DFT results

| formula | symmetry | system | method | ionisation energy [eV] |
|---|---|---|---|---|
| YBiO4 (110) | C2/c | terminated by O over Y, from the bulk band edges | HSE06 | 6.56 |
| RbB5O6(OH)4·2H2O | Aea2 | (010) surface, ending in H over H, from the bulk band edges | r²SCAN+rVV10 | 6.95 |